Computed values

Cd$_{3}$MgTe$_{4}$ [#6], $\mathrm{Vac_{Cd}}$ (q = 0) defect (site 3 of 3), 32-atom cell
functional: r²SCAN+rVV10
remark: doubtful: the moment doesn't fit the electron count, so bands are partly filled on this k-mesh
net spin magnetization integrated over the cell: 1.25 Bohr magnetons
highest spin moment of any atom: 0.191 Bohr magnetons

Cd$_{4}$S$_{3}$Te [#6], $\mathrm{Vac_{Cd}}$ (q = 0) defect (site 2 of 4), 32-atom cell
functional: AM05
remark: doubtful
net spin magnetization integrated over the cell: 0.001 Bohr magnetons

Zn$_{2}$CdMg$_{2}$O$_{5}$ [#44], $\mathrm{Cu_{Zn}}$ defect (site 1 of 2), 1 in 10
functional: r²SCAN+rVV10
net spin magnetization integrated over the cell: 1 Bohr magnetons
highest spin moment of any atom: 0.677 Bohr magnetons

Al2CS [I-42d], As substituting for S, 1 in 10
functional: r²SCAN+rVV10
net spin magnetization integrated over the cell: 1 Bohr magnetons
highest spin moment of any atom: 0.276 Bohr magnetons

TiSiC$_{2}$ [#115], $\mathrm{N_{C}}$ defect, 1 in 16
functional: DFT-HSE06
remark: doubtful
net spin magnetization integrated over the cell: 0.000 Bohr magnetons
highest spin moment of any atom: 0.000 Bohr magnetons

Al$_{3}$Ga$_{4}$N$_{7}$ [#8], $\mathrm{Vac_{Ga}}$ (q = 0) defect (site 4 of 4), 28-atom cell
functional: TASK
net spin magnetization integrated over the cell: 3 Bohr magnetons
highest spin moment of any atom: 0.553 Bohr magnetons

paramontroseite vanadium dioxide, $\mathrm{Na_{V}}$ defect, 1 in 8
functional: HISS
net spin magnetization integrated over the cell: 4 Bohr magnetons
highest spin moment of any atom: 0.865 Bohr magnetons

AlGa$_{3}$B$_{4}$N$_{8}$ [#156], $\mathrm{Hg_{B}}$ defect (site 1 of 4), 25% Hg
functional: DFT (LDA)
remark: doubtful
net spin magnetization integrated over the cell: 0.000 Bohr magnetons
highest spin moment of any atom: 0.000 Bohr magnetons

zinc-blende mercury selenide [#216], $\mathrm{Sn_{Se}}$ defect, 25% Sn
functional: DFT-r2SCAN
remark: doubtful: the moment doesn't fit the electron count, so bands are partly filled on this k-mesh
net spin magnetization integrated over the cell: 1.325 Bohr magnetons
highest spin moment of any atom: 0.256 Bohr magnetons

monocalcium aluminate [#11], $\mathrm{Ti_{Al}}$ defect (site 2 of 2), 1 in 16
functional: r²SCAN+rVV10
net spin magnetization integrated over the cell: 1 Bohr magnetons
highest spin moment of any atom: 0.683 Bohr magnetons

tetragonal palladium sulfide, $\mathrm{Mo_{Pd}}$ defect (site 3 of 3), 1 in 16
functional: BLYP
remark: doubtful: the moment doesn't fit the electron count, so bands are partly filled on this k-mesh
net spin magnetization integrated over the cell: 3.545 Bohr magnetons
highest spin moment of any atom: 2.458 Bohr magnetons

ZrHf$_{3}$S$_{6}$Se$_{2}$ [#156], $\mathrm{Vac_{S}}$ (q = 0) defect (site 3 of 6), 48-atom cell
functional: rVV10
remark: doubtful: the moment doesn't fit the electron count, so bands are partly filled on this k-mesh
net spin magnetization integrated over the cell: 1.605 Bohr magnetons
highest spin moment of any atom: 0.167 Bohr magnetons

CoRhSrO$_{6}$ [#149], $\mathrm{Co_{i}}$ (q = 0) defect, 27-atom cell
functional: DFT-r2SCAN
net spin magnetization integrated over the cell: 3.022 Bohr magnetons
highest spin moment of any atom: 0.560 Bohr magnetons

Pb$_{2}$KRbI$_{6}$ [#146], $\mathrm{K_{i}}$ (q = 0) defect, 30-atom cell
functional: rMS-RPBEl
remark: doubtful
net spin magnetization integrated over the cell: 0.334 Bohr magnetons
highest spin moment of any atom: 0.028 Bohr magnetons

VTiO$_{4}$ [#29], $\mathrm{Sb_{V}}$ defect, 1 in 8
functional: DFT-r2SCAN
net spin magnetization integrated over the cell: 8 Bohr magnetons
highest spin moment of any atom: 1.359 Bohr magnetons

NiLa$_{2}$GeO$_{6}$ [#12], $\mathrm{Al_{Ge}}$ defect, 1 in 4
functional: DFT-PBEsol
remark: not the ground state
net spin magnetization integrated over the cell: 7 Bohr magnetons
highest spin moment of any atom: 1.404 Bohr magnetons